Simulation summary

| compound | space group | case | theory | remark | ΔE vs. I-4m2 order [meV per atom] |
|---|---|---|---|---|---|
| Co1 Pd1 Si2 Zr1 | F222 | ordered, space group F222 | GAM | doubtful: it includes the strain energy of another functional's geometry | -23.23 |
| Mg1 Si2 Sr1 Zn1 | P42/mmc | - | SCAN+rVV10 | doubtful: it includes the strain energy of another functional's geometry | 12.70 |
| Ag2 Br6 Cs1 Rb1 | P4/mmm | P4/mmm atomic arrangement with 67% mixed pairs | HSE06 | doubtful: it includes the strain energy of another functional's geometry | 0.689 |
| NaRuFeP2 | F222 | F222 order | LAK | doubtful: it includes the strain energy of another functional's geometry | -11.07 |
| MgCd2Zn2O5 | C222 | - | HSE06 | doubtful: it includes the strain energy of another functional's geometry | -4.020 |
| Ca1 Co1 Ni1 Si2 | P42/mmc | - | RPA@r2SCAN | - | 0.907 |
| Cd1 Na1 Rb1 Te2 | P2/c | - | PBEsol | - | -9.815 |
| GeSc2S4 | Fmmm | - | MS2 | doubtful: it includes the strain energy of another functional's geometry | 53.35 |
| Ag1 Ca1 Si2 Zn1 | F222 | ordered, space group F222 | SCAN+rVV10 | doubtful: it includes the strain energy of another functional's geometry | -1.201 |
| P1 S2 Sc4 Si1 | Cmme | - | optB88-vdW | doubtful: it includes the strain energy of another functional's geometry | 2.334 |
| MgLaZn2In | F222 | F222 order | r2SCAN | doubtful: it includes the strain energy of another functional's geometry | 12.90 |
| Al2 Ga2 In1 P5 | C222 | - | GFN1-xTB (tight binding) | - | -37.72 |
| Sn3GeSi2 | C2221 | - | HSE06 | - | -0.636 |
| Mg1 S3 Zn2 | C222 | - | r2SCAN | doubtful: it includes the strain energy of another functional's geometry | 0.878 |
| CaFeNiSi2 | C2 | - | vdW-DF2 | doubtful: it includes the strain energy of another functional's geometry | -2.641 |
| Ce1 Co1 Ir1 Si2 | C2 | - | PBEsol | doubtful: the cells may be in different spin or electronic states, so their differences needn't come from the stated change | -3.463 |
| La1 Mn1 P2 Ru1 | C2 | - | HSE06 | doubtful: it includes the strain energy of another functional's geometry | -19.98 |
| Br1 Cl6 Cs1 Cu1 K1 | P42/mmc | - | r2SCAN-L | doubtful: it includes the strain energy of another functional's geometry | 2.531 |
| HfZrGa2 | P21/c | - | PBEsol | - | 0.112 |
| BaMgAu2Zn | F222 | F222 order | optB88-vdW | doubtful: it includes the strain energy of another functional's geometry | 7.448 |
| Ag2 In1 Sb1 Se4 | Fmmm | - | SevenNet-0 (machine-learned potential) | - | 39.28 |
| Ge2 Ir1 La1 Mg1 | C2 | - | r2SCAN+SOC | doubtful: it includes the strain energy of another functional's geometry | 16.77 |
| Al1 Ga2 In2 Sb5 | C2 | - | PBEsol | doubtful: it relaxed to a cell whose proportions differ from the given one's by over 8% | -1.112 |
| Ca1 Cu1 Ru1 Si2 | C2 | - | HSE06 | doubtful: it includes the strain energy of another functional's geometry | -55.13 |